First-principles data

clean Si(111)-2×2 with adatoms, band of the symmetric Ge-H stretch of GeH3 bonded to Si (one mode per cell) at the reacting site after the step GeH4(g) → GeH3* + H* (at an adatom and the nearest rest atom (bare Si and bare Si)), slab model with a cell area of 1.5 nm²
functional: DFT-PBEsol
remark: the product may have lower forms
⟨d⟩ of the stretching bonds: 1.537 angstrom

β-phase Si3N4 (0001) surface with areal densities of 6.0 NH2/nm² and 6.0 NH/nm², band of the symmetric N-H stretch of hydrogen-bonded NH2 bonded to N (one mode per cell) at the reacting site after the step N-MoF5* + N2H4 → N-MoF4(NHNH2)* + HF (earlier: MoF6 binds at N-H and loses F as HF; one surface proton had also moved), slab model with a cell area of 1.5 nm²
functional: rev-vdW-DF2
remark: the product may have lower forms
⟨d⟩ of the stretching bonds: 1.027 angstrom

α-cristobalite SiO2(101) with 4.9 single silanols per nm², band of the antisymmetric Si-C stretch of CH3 bonded to Si (mixed with the skeletal bend at Si bonded to two C, Cl and O; rock of CH3 bonded to Si; one mode per cell) at the reacting site after the step O-H* + SiMe3Cl → O-SiMe2Cl* + CH4, 1.6 nm² cell
functional: rev-vdW-DF2
remark: the product may have lower forms
⟨d⟩ of the stretching bonds: 1.852 angstrom

hydroxylated α-Al2O3(0001), with 15.3 bridging OH per nm², band of the Hf-O stretch of O bonded to C and Hf (one mode per cell) at the reacting site after the step O-H* + Hf(MeCp)2Me(OMe) → O-Hf(MeCp)2(OMe)* + CH4, 1.4 nm² cell
functional: rev-vdW-DF2
remark: the product may have lower forms
⟨d⟩ of the stretching bonds: 2.011 angstrom

hydrogen-terminated Si0.5Ge0.5(100) (2×1 reconstruction, one hydrogen atom at each end of every dimer), band of the Ge-H stretch of GeH bonded to Ge and two Si (one mode per cell) at the reacting site before the step Si-H* + Hf(NMe2)4 → Si-Hf(NMe2)3* + HNMe2, slab model with a cell area of 1.2 nm²
functional: r2SCAN+rVV10
remark: one random arrangement of the alloy
⟨d⟩ of the stretching bonds: 1.540 angstrom
Cartesian IFC between the bonded atoms in the bond direction: 15.1 eV/Å²

hydroxylated m-HfO2(-111) with 2.3 terminal and 2.3 bridging OH groups per nm², band of the O-H stretch of hydrogen-bonded OH bonded to two Hf (one mode per cell) at the reacting site after the step OH* + EtSH → SEt* + H2O, slab model with a cell area of 1.3 nm²
functional: DFT-PBEsol
remark: the product may have lower forms
⟨d⟩ of the stretching bonds: 1.021 angstrom

pristine Ru(0001), band of the antisymmetric C-H stretch of CH3 bonded to three Ru (one mode per cell) at the reacting site before the step Me* + H* → CH4 (earlier: CH4 dissociates at a bond to H), slab model with a cell area of 1.0 nm²
functional: r2SCAN+rVV10
⟨d⟩ of the stretching bonds: 1.120 angstrom
Cartesian IFC between the bonded atoms in the bond direction: 23.9 eV/Å²

otherwise hydrogen-terminated 4H-SiC(11-20) surface, band of the Si-H stretch of SiH bonded to three C (mixed with the Si-H stretch of SiH3 bonded to C; the lower in wavenumber of 2 such; 2 modes per cell) at the reacting site after the step SiH4(g) → SiH3* + H* (at two bonded surface atoms (bare Si and bare C)), slab model with a cell area of 1.1 nm²
functional: rev-vdW-DF2
remark: the product may have lower forms
⟨d⟩ of the stretching bonds: 1.501 angstrom

GaN(10-10) with 1 ML NH2 atop surface Ga and 1 ML H atop surface N (one per site), band of the N-H stretch of weakly hydrogen-bonded NH bonded to three Ga (6 modes per cell), slab model with a cell area of 1.0 nm²
functional: DFT-PBEsol
⟨d⟩ of the stretching bonds: 1.040 angstrom

AlN(10-10), with one OH on each top Al and one H on each top N, band of the antisymmetric Al-N stretch of NH bonded to three Al (mixed with the skeletal bend at NH bonded to three Al; skeletal bend at Al bonded to three N and O; 9 modes per cell), 0.9 nm² cell
functional: DFT-PBEsol
⟨d⟩ of the stretching bonds: 1.893 angstrom

pristine Cu(111), band of the antisymmetric Hf-Cl stretch of Cl bonded to Hf (2 modes per cell) at the reacting site after the step HfCl4 → HfCl3* + Cl*, slab model with a cell area of 0.9 nm²
functional: rev-vdW-DF2
remark: the product may have lower forms
⟨d⟩ of the stretching bonds: 2.332 angstrom

Ge(100)-(2×1), with one H on each dimer atom, band of the antisymmetric C-H stretch of CH3 bonded to N (the higher in wavenumber of 2 such; 3 modes per cell) at the reacting site after the step Ge-H* + Hf(NMe2)4 → Ge-Hf(NMe2)3* + HNMe2, 1.3 nm² cell
functional: DFT-PBEsol
remark: the product may have lower forms
⟨d⟩ of the stretching bonds: 1.104 angstrom